Simulation summary

Compound  Space group  System  Functional  Remark  Result
hexagonal Zr6GaP2  P-62m, #189  (0001)-plane biaxial strain: +1.5%  hybrid DFT (HSE06)  -  density of states within about 0.2 eV of the Fermi level 0.220 states/eV per atom; energy relative to the unstrained cell 6.930 meV/atom; mean in-plane stress, positive in tension 3.805 GPa
As2Te5  C2/m  -  rev-vdW-DF2  -  formation energy 0.1 eV per atom
rhombohedral Zn3InAlSe6  R3, #146  (0001)-plane biaxial strain: -1.5%  hybrid DFT (HSE06)  -  strain normal to the (0001) plane 0.557 %
CdI2-type silicon(IV) sulfide  -  +2.25% [0001]/[11-20] shear strain  DFT (r2SCAN)  doubtful  hole mass (harmonic mean over directions) 0.492 m_e
orthorhombic Li2GeTe3  Imm2, #44  -  hybrid DFT (HSE06)  -  lattice constant a 4.265 Å; lattice constant b 13.15 Å; lattice constant c 6.447 Å; density 4.310 g/cm³; mean distance to the nearest neighbour 2.616 Å
monoclinic ordered Nb1.5Ta1.5HfC4  P2/m, #10  -  hybrid DFT (HSE06)  -  theoretical band gap 0.0 eV
rhombohedral MnNiS2  R-3m, #166  -  PET-OMat-S (machine-learned potential)  -  shear modulus (Hill average) 25.86 GPa; Young's modulus (Hill average) 71.17 GPa; elastic constant C11 115.0 GPa; elastic constant C12 39.26 GPa; elastic constant C13 80.43 GPa; elastic constant C33 399.1 GPa
tetragonal CHN  -  under an applied pressure of 1 GPa  PBEsol+D3(BJ)  -  hole mass (harmonic mean over directions) 2.681 m_e
orthorhombic CaGeTe2  Imma, #74  -  DFT (LDA)  doubtful: it includes the strain energy of another functional's geometry  energy relative to the R-3m order -8.123 meV/atom
Ca2ZrSnS6  P21/c  +0.8% biaxial strain in the (001) plane  DFT (PBEsol)  -  mean electron effective mass 0.47 electron masses
trigonal HfMo2CrN4  P3m1, #156  -  DFT (LDA)  -  net magnetic moment 0.2 μB per atom
tetragonal Nb5W4  I4/mmm, #139  -  BEEF-vdW  -  theoretical band gap 0.0 eV
monoclinic KAgHgS2  C2/m, #12  (010)-plane biaxial strain: +1.5%  DFT (r2SCAN)  doubtful  hole mass (harmonic mean over directions) 0.348 m_e
SnSi4Ge4C  Cm  +1.5% biaxial strain in the (100) plane  DFT (r2SCAN)  -  lattice constant a 19.95 Å; lattice constant b 3.859 Å; lattice constant c 5.504 Å; density 4.342 g/cm³; mean distance to the nearest neighbour 2.254 Å; shortest distance from Ge to its first shell of neighbours 2.380 Å
monoclinic MoTlOCl4  C2, #5  +1% [001] uniaxial strain  r2SCAN50  -  theoretical band gap 4.5 eV
hexagonal MnCoP  P-62m, #189  -  DFT (PBEsol)  -  transverse speed of sound in a polycrystal 3.984 km/s; elastic Debye temperature 596.7 K